Calculations on an H atom (of a hydroxyl; nearest O at 0.978 and 2.25 Å; its O has Ga at 1.93 Å (which has 4 O), Ga at 1.95 Å (5 O)) at interstitial H (charge +1; as a hydroxyl; nearest metals Ga at 2.4 Å, Ga at 2.5 Å, Zn at 2.7 Å, Ga at 3.0 Å and Ga at 3.1 Å) in amorphous InGaZnO4 with HSE06 on r²SCAN geometries (remark: such values missed their lab check, which had only other elements; a learned potential made the glass) yield a C_Q(²H) of 0.261 MHz and an electric-field-gradient (EFG) asymmetry η of 0.08.